First-principles data

1. Al at the bcc Mo Σ9 (221)[1$\bar{1}$0] symmetric tilt GB, most favorable interstitial site, 1 solute per 0.89 nm² of boundary: r2SCAN (remark: this method missed its lab check) segregation energy from a substitutional site in bulk Mo (negative if bound) -0.15 eV